Calculated properties

| Compound | Case | Theory | Remark | Direct multiphonon capture cross-section at 300 K (electron capture at charge -1) [cm²] |
|---|---|---|---|---|
| baddeleyite-type HfO2 | O vacancy complexed with an Y-for-Hf substitution, O site surrounded by 3 Hf atoms averaging 2.08 Å away, m_tot(q = -1) = 0 μB, m_tot(q = -2) = 1 μB | DD-r2SCAN + one-dimensional multiphonon theory with HSE06 coupling | the pair isn't bound at some charges; from an extrapolated curve; such values missed their lab check badly, and real capture can be far faster | 6.9e-17 |